Calculated properties

crystal & symmetry & system & theory & remark & aluminum-27 nuclear quadrupole coupling eQV_zz/h [MHz] & Voronoi atomic spin population ρ [electrons] \\
\hline
alpha-Al2O3 & R-3c & Mg on Al's site, charge +1, spin 1, about C1 symmetry, nucleus: Al with 6 O at 1.82 to 1.98 Å, 1.87 Å from the atom with the most spin & DD-PBE0 on HSE06 geometries & - & -2.52 & -0.009 \\
wurtzite AlN & P63mc & Ge on Al's site, charge 0, spin 1/2, about Cs symmetry, nucleus: Al with 4 N at 1.89 to 1.90 Å, 5.22 Å from the atom with the most spin, mean of 2 alike & r²SCAN on HSE06 geometries & this charge is never the stable one & 1.81 & 0.003 \\